r²SCAN gives hcp Fe (remark: doubtful) an average DOS within approximately ±0.2 eV of the Fermi level of 1.177 states/eV per atom, an average Fermi velocity of 3.800 10⁵ m/s, a Voigt–Reuss–Hill shear modulus of 197.4 GPa, a VRH Young's modulus of 491.3 GPa, an elastic stiffness constant C11 of 585.5 GPa and an elastic stiffness constant C12 of 196.2 GPa. Experiment gives Fe (Im-3m) a Young's modulus of 207 GPa (ingot iron). Experiment gives Fe (α, bcc, Im-3m) a shear modulus of 84 GPa.